Simulation summary

* amorphous HfO2 with 6.7 F per nm², surface Hf atom (bonded to F and 5 O, and to O of the adsorbate; 3.3 Å below the adsorbate-free surface's top heavy atom) beside reacted acetic acid (split into C2H3O2 (on Hf) and H (on O)), coverage 0.84 per nm²: r2SCAN ΔSCF on r2SCAN+rVV10 geometries (remark: its lab check passed, but had no case like this; one small patch, and a learned potential made the glass; the surface is metastable, as it has a lower form; its calibration, in a metal, may not carry over; other products may be lower; less sure for a transition metal in a compound) binding energy E_b of the hafnium 4f7/2 level with respect to the vacuum level of the surface without adsorbates (calibrated to one measured line) 22.18 eV